| formula | symmetry | case | functional | N Bader charge q (ground state) [e] | N Bader charge variation ΔQ with respect to the perfect lattice [e] |
|---|---|---|---|---|---|
| beta-silicon nitride | P63/m | Ti-on-Si substitution, charge 0, atom: N with 2 Si at 1.71 Å and 1 Ti at 1.88 Å, 1.9 Å from the defect | r2SCAN | -2.05 | 0.26 |